DFT results

Ag₃Ga₄ [No. 38] by r2SCAN -> volume per atom 17.7 A^3/atom